Simulation summary

At the DFT-PBEsol level, orthorhombic Rb₂PdS₂ (Immm) (lattice fixed to that of K₂PdS₂) shows a static ε_r of 8.4. According to DFT (r2SCAN), tetragonal La₂NbAsO₈ (I4̄m2) (under biaxial strain of -1% in the (100) plane) has a static ε_r of 10.8. According to DFT (r2SCAN), t-LaNbO₄ (-3% uniaxial deformation along [001]) has a static ε_r of 17.2. Experiment gives unstrained LaNbO4 (C2/c) a static permittivity of 19.3 (ceramic, at microwave frequency). According to DFT-PBEsol, Mg3Zn2Se5 (I-4m2) (+3% uniaxial strain along [110]) has a static ε_r of 8.5. According to GAM, Al4PAs2Sb (P-42m) (remark: doubtful) has a static ε_r of 11.8. According to DFT-PBEsol, Ga2Al3P3As2 (R3m) (-1% biaxial strain in the (0001) plane) has a static ε_r of 11.9. According to r2SCAN+D3(BJ), beta-NbNO (under biaxial strain of +1.5% in the (010) plane) has a static ε_r of 29.4. According to GAM, trigonal SrCa₂Te₃ (P3̄m1) has a static ε_r of 14.7. At the DFT-PBEsol level, orthorhombic MgZnSe₂ (Pmc2₁) shows a static ε_r of 8.6. At the DFT (r2SCAN) level, BaCaZnTe3 (Cmcm) (+4.5% shear strain between [001] and [100]) shows a static ε_r of 13.7. According to DFT-PBEsol, BaPdTe2O6 (C2/c) has a static ε_r of 10.4. According to r2SCAN+D3(BJ)-ATM, Li2CdI4 (P-42m) has a static ε_r of 5.6.